Calculated properties

| Formula | System | Functional | Remark | ΔBE N 1s vs. isolated ZrCp(NMe2)3 molecule (N bonded to 2 C and Zr, 3-atom average) [eV] |
|---|---|---|---|---|
| dried a-SiO2 with strained, exposed Si atoms and 1.4 free OH groups per nm² | N atom (in C9H17N2Zr; bonded to 2 C and Zr; N-C 1.44 to 1.46 Å, N-Zr 2.05 Å) of reacted ZrCp(NMe2)3 (split into C9H17N2Zr (on O) and C2H6N (on Si)), coverage 0.69 per nm² | HSE06 ΔSCF on r2SCAN+rVV10 geometries | not checked against measurements; one small patch, and a learned potential made the glass; the surface is metastable, as it has a lower form; other products may be lower | 0.42 |